According to transition-state theory on optB88-vdW//r2SCAN+rVV10 (no better than guessing on published processes), the initial uptake of MoCl5 after the inhibitor ethanol (100 Pa; a full layer wherever it stays) on bare Mo(110) surface against an AlN(0001) surface with mixed NH2/NH3 termination, three NH2 for every NH3 on the top Al atoms (partial pressure of the precursor: 10 Pa) (remark: r2SCAN+rVV10 missed its lab check on sticking probabilities; first steps on ideal surfaces, not a film's selectivity; this approach missed its lab check on selectivity; uptake on AlN may be too low; uptake on Mo(110) is rough) has a log10 of the relative uptake rate on Mo(110) versus AlN at 250 °C of 2.9, a log10 of the relative uptake rate on Mo(110) versus AlN at 400 °C of 3.4 and a log10 of the relative uptake rate on Mo(110) versus AlN at 550 °C of 3.5.